Simulation summary

Formula; Symmetry; Theory; Cell volume per atom [Å³/atom]
IrNiGe₂; Pmn2₁; MACE-MPA-0 (machine-learned potential); 15